DFT results

* cubic ZrPtIn [F-43m], neutral platinum on the indium site, 24-atom cell, from the pure elements: PBEsol+SOC defect formation energy 0.8 eV